Simulation summary

Formula; Symmetry; Case; Functional; Result
Cu2CdGeTe4; I-42m, no. 121; uniaxial [001] strain of +1.6%, laterally clamped; DFT (PBEsol); "energy difference ΔE with respect to the unstrained lattice 1.540 meV atom⁻¹; axial stress under uniaxial loading (tensile positive) 1.086 GPa"
pyrite-type SnO2; Pa-3, no. 205; uniaxial strain ∥ [111]: +0.5%; N12; "energy difference ΔE with respect to the unstrained lattice 0.208 meV atom⁻¹; axial stress under uniaxial loading (tensile positive) 1.493 GPa"
33R-SiC; -; (0001) biaxial strain, ε = +1.5%; DFT (r2SCAN); "energy difference ΔE with respect to the unstrained lattice 8.745 meV atom⁻¹; mean biaxial stress (tension positive) 8.775 GPa"
Sc3In2Al2N7; R-3m, no. 166; (0001) biaxial strain, ε = +2%; DFT (r2SCAN); "energy difference ΔE with respect to the unstrained lattice 13.40 meV atom⁻¹; mean biaxial stress (tension positive) 9.565 GPa"
rock-salt SrO; -; uniaxial strain ∥ [110]: +1%; DFT (r2SCAN); "energy difference ΔE with respect to the unstrained lattice 0.701 meV atom⁻¹; axial stress under uniaxial loading (tensile positive) 1.431 GPa"
ScIn2AlN4; R-3m; +2.4% biaxial strain in the (0001) plane; PET-OMat-S (machine-learned potential); "energy difference ΔE with respect to the unstrained lattice 16.54 meV atom⁻¹; mean biaxial stress (tension positive) 9.266 GPa"
KNbO3; Amm2, no. 38; (001) biaxial strain, ε = -1.2%; DFT (r2SCAN); "energy difference ΔE with respect to the unstrained lattice 4.114 meV atom⁻¹; mean biaxial stress (tension positive) -4.278 GPa"
PbSnSSe; R-3m, no. 166; (0001) biaxial strain, ε = -1%; hybrid DFT (HSE06); "energy difference ΔE with respect to the unstrained lattice 1.714 meV atom⁻¹; mean biaxial stress (tension positive) -0.989 GPa"